Simulation summary

* TiTaCrRu [P4mm]: r2SCAN meta-GGA N(EF) including spin-orbit coupling 0.47 per eV per atom, E_coh (SOC) 5.79 eV atom⁻¹
* Rb3ThNp2S6 [C2/m]: r²SCAN+rVV10 N(EF) including spin-orbit coupling 0.50 per eV per atom
* Ni2Pt [Cmcm, no. 63]: r2SCAN meta-GGA N(EF) including spin-orbit coupling 1.14 per eV per atom, E_coh (SOC) 4.85 eV atom⁻¹
* Au5Zn4 [Immm, no. 71]: r2SCAN meta-GGA N(EF) including spin-orbit coupling 0.25 per eV per atom
* Sr2AgSn [P4/mmm, no. 123]: r2SCAN meta-GGA N(EF) including spin-orbit coupling 0.40 per eV per atom
* BaLaAu2Zn2 [P-3m1, no. 164]: r2SCAN meta-GGA N(EF) including spin-orbit coupling 0.53 per eV per atom
* MgTi2CoIr2Al2 [P-4m2, no. 115]: r2SCAN meta-GGA N(EF) including spin-orbit coupling 0.43 per eV per atom, E_coh (SOC) 5.22 eV atom⁻¹
* Sr2Pt4GaSb3 [P-4m2, no. 115]: r2SCAN meta-GGA N(EF) including spin-orbit coupling 0.47 per eV per atom
* Y4Ir4Ga [C2/m, no. 12]: r2SCAN meta-GGA N(EF) including spin-orbit coupling 0.49 per eV per atom
* La7Rh2Te2 [Cm, no. 8]: r2SCAN meta-GGA N(EF) including spin-orbit coupling 0.67 per eV per atom
* RbTlNpTe3 [P21/m, no. 11]: r²SCAN+rVV10 N(EF) including spin-orbit coupling 0.44 per eV per atom
* Ba2Au3ZnIn4 [P-4m2, no. 115]: r2SCAN meta-GGA N(EF) including spin-orbit coupling 0.52 per eV per atom
* Mg2Ir2Ga [P4/mbm, no. 127]: r2SCAN meta-GGA N(EF) including spin-orbit coupling 0.17 per eV per atom
* HfAgAu [I4mm, no. 107]: r2SCAN meta-GGA N(EF) including spin-orbit coupling 0.30 per eV per atom
* CaAu11Sn [C2/m, no. 12]: r2SCAN meta-GGA N(EF) including spin-orbit coupling 0.28 per eV per atom
* Ba2IrSi [P-3m1, no. 164]: r2SCAN meta-GGA N(EF) including spin-orbit coupling 0.44 per eV per atom